Computed values

At the DFT (r2SCAN) level, a-Co65Fe22Nb13 (at.%) (remark: a learned potential made the glass; some cells are partly ordered) shows a harmonic heat capacity at 100 K of 0.226 J g⁻¹ K⁻¹, a harmonic heat capacity at 150 K of 0.301 J g⁻¹ K⁻¹, a harmonic heat capacity at 200 K of 0.337 J g⁻¹ K⁻¹, a harmonic heat capacity at 250 K of 0.357 J g⁻¹ K⁻¹, a harmonic heat capacity at 300 K of 0.369 J g⁻¹ K⁻¹ and a harmonic heat capacity at 400 K of 0.381 J g⁻¹ K⁻¹.
At the r²SCAN+rVV10 level, non-crystalline C60B40 (mass density 2.356 g cm⁻³) (remark: a learned potential made the glass) shows a harmonic heat capacity at 500 K of 1.47 J g⁻¹ K⁻¹ and a harmonic heat capacity at 600 K of 1.63 J g⁻¹ K⁻¹.
According to r²SCAN+rVV10, non-crystalline ZnO–In2O3–Ga2O3 (78.8 mol% ZnO, 15.2 mol% In2O3, 6.1 mol% Ga2O3) (remark: a learned potential made the glass) has a harmonic heat capacity at 100 K of 0.211 J g⁻¹ K⁻¹, a harmonic heat capacity at 150 K of 0.299 J g⁻¹ K⁻¹, a harmonic heat capacity at 200 K of 0.366 J g⁻¹ K⁻¹, a harmonic heat capacity at 250 K of 0.413 J g⁻¹ K⁻¹, a harmonic heat capacity at 300 K of 0.447 J g⁻¹ K⁻¹ and a harmonic heat capacity at 400 K of 0.489 J g⁻¹ K⁻¹.
According to r²SCAN+rVV10, non-crystalline (SnO2)0.526(Al2O3)0.167(In2O3)0.115(ZnO)0.192 (remark: a learned potential made the glass) has a harmonic heat capacity at 500 K of 0.516 J g⁻¹ K⁻¹ and a harmonic heat capacity at 600 K of 0.535 J g⁻¹ K⁻¹.
According to DFT (r2SCAN), amorphous Mo56Fe27Zr11W6 (remark: a learned potential made the glass; some cells are partly ordered) has a harmonic heat capacity at 500 K of 0.272 J g⁻¹ K⁻¹ and a harmonic heat capacity at 600 K of 0.274 J g⁻¹ K⁻¹.
At the r²SCAN+rVV10 level, non-crystalline (Ta2O5)0.471(SiO2)0.529 (remark: a learned potential made the glass) shows a harmonic heat capacity at 100 K of 0.146 J g⁻¹ K⁻¹, a harmonic heat capacity at 150 K of 0.216 J g⁻¹ K⁻¹, a harmonic heat capacity at 200 K of 0.271 J g⁻¹ K⁻¹, a harmonic heat capacity at 250 K of 0.315 J g⁻¹ K⁻¹, a harmonic heat capacity at 300 K of 0.349 J g⁻¹ K⁻¹ and a harmonic heat capacity at 400 K of 0.398 J g⁻¹ K⁻¹.
According to r²SCAN+rVV10, amorphous As5Te58S37 (remark: a learned potential made the glass) has a harmonic heat capacity at 500 K of 0.272 J g⁻¹ K⁻¹ and a harmonic heat capacity at 600 K of 0.274 J g⁻¹ K⁻¹.
At the r²SCAN+rVV10 level, amorphous Sb60Se30Te10 (remark: a learned potential made the glass) shows a harmonic heat capacity at 100 K of 0.184 J g⁻¹ K⁻¹, a harmonic heat capacity at 150 K of 0.206 J g⁻¹ K⁻¹, a harmonic heat capacity at 200 K of 0.215 J g⁻¹ K⁻¹, a harmonic heat capacity at 250 K of 0.219 J g⁻¹ K⁻¹, a harmonic heat capacity at 300 K of 0.222 J g⁻¹ K⁻¹ and a harmonic heat capacity at 400 K of 0.224 J g⁻¹ K⁻¹.